{"compound": "CrZn8", "space_group": "I4/mmm", "method": "r²SCAN", "spectral position of the reflectivity minimum [nm]": 410, "R at the reflectance dip [%]": 60}